pair of neutral Sc and Ga atoms in vacuum, lowest electronic state found, spin-unrestricted / scalar-relativistic r²SCAN / expectation value of the S² operator with the atoms 1.8 Å apart: 2.02 / expectation value of the S² operator with the atoms 2 Å apart: 6.00 / expectation value of the S² operator with the atoms 2.2 Å apart: 6.00 / expectation value of the S² operator with the atoms 2.4 Å apart: 2.55
reaction Ru(chd)(CO)3* → Ru(cyclo[CH2CHCHCHCHCH])(CO)3* + H* on Ru(0001) precovered with 7.5 CO per nm², 1.59 nm² cell, chd: 1,3-cyclohexadiene / RPBE//rev-vdW-DF2 (remark: the barrier may be too high, as the path starts above the reactants' lowest state) / activation energy of the reverse reaction from the separately adsorbed products: 1.56 eV / Ea,app (from the gas-phase reactant): 2.62 eV